Simulation summary

Crystal & Symmetry & Functional & Lattice thermal conductivity estimated with the Slack equation at 300 K [W/m·K] & experiment \\
\hline
wurtzite BeO & P6$_3$mc & Slack's formula on r²SCAN+rVV10's elastic constants & 128.2 & thermal conductivity = 2.5 W/(cm K) (approximate) \\